Calculated properties

Calculations on interstitial H near the interface of amorphous ZrO2 on amorphous Al2O3 (4.2 Å into the amorphous ZrO2 from interface 2, bonded to 1 O at charge +1, bonded to 2 Zr at charge -2) with r2SCAN (remark: one site in one model; a metastable level in HSE06; the glass itself may hold the carrier; the H stays a proton, with its electrons on the stack's own atoms; the same calculation in HSE06 missed its lab check) yield a transition level above valence band of amorphous ZrO2 (+1/0) of 3.82 eV.